Simulation summary

crystal & space group & method & theoretical E_gap [eV] \\
\hline
tetragonal In3P2As & I-4m2 & HSE06@PBE & 0.9 \\